DFT results

## BaCaScNbO6 (F-43m)
HISS results
remark: doubtful: it includes the strain energy of another functional's geometry
energy of mixing from Ba2ScNbO6 and Ca2ScNbO6 in the Fm-3m structure: 11.44 meV/atom